Calculated properties

tetradymite-type Sb2SeTe2 in R-3m / r2SCAN+rVV10 / E$_{f}$ -0.20 eV atom⁻¹